With rev-vdW-DF2//r2SCAN+rVV10, we obtain for the etch step H2O2(g) → H2O (near the surface, with no covalent bond to it) + O (on the site's neighbour Si and a further Si), with the surface's Si-Si parted (the first reaction of H2O2 near the Si-Si back bond of (*Si)2(*SiH)SiH; biaxially strained by +2%) on H-terminated Si(100)-(2×1) (one H per dimer atom) (1.23 nm² slab model) (remark: not checked against measurements) a pre-reaction adsorption energy (negative = favorable) of -0.30 eV and an energy change on forming the product from the separated reactants of -4.82 eV.

Calculations on the etch step (*O)2SiF2 + CF3(g) → (*O)SiF2(CF3) + *O• (CF3• breaking the Si-O back bond, from the Si side; once the site has reacted with 1 HF) on a-SiO2 surface, F surface density 4.1 nm⁻² (site with one Si atom initially bonded to two F (1.56, 1.57 Å) and two O (1.60, 1.60 Å), 1.45 nm² surface cell) with HSE06-D3(BJ)//r2SCAN+rVV10 with a ωB97M-V cluster correction (remark: not checked against measurements; one patch of a glass that a learned potential made; one site of one small amorphous model; the surface is metastable, as it has a lower form) yield a pre-reaction adsorption energy, negative for a bound state of -0.19 eV and an energy of the product relative to the separated reactants of 2.23 eV.

Calculations on the etch step (*Ge)GeF3 + Br(g) → *Ge• + GeBrF3(g) (Br• breaking the last Ge-Ge back bond; once the site has reacted with 2 F2) on Ge(110) with a full layer of F, one on each top Ge atom (A = 1.36 nm² per surface cell) with RPBE//r2SCAN+rVV10 (remark: not checked against measurements; without the halogen atom's spin-orbit coupling) yield a pre-reaction adsorption energy, negative for a bound state of 0.09 eV.

Calculations on the reaction N-SiH2(NHtBu)* + H → N-SiH(NHtBu)* + H2 (hydrogen abstraction by a radical; following N-H* + SiH2(NHtBu)2 → N-SiH2(NHtBu)* + tBuNH2; the grafted Si is bonded to one NH of the surface) on β-Si3N4(0001) surface with 6.0 NH2/nm² and 6.0 NH/nm² (lateral cell size 1.50 nm²) with HSE06-D3(BJ)//r2SCAN+rVV10 with a CCSD(T) cluster correction (remark: not checked against measurements; no other adsorption site was searched) yield an adsorption energy prior to reaction (negative values indicate binding) of -0.04 eV.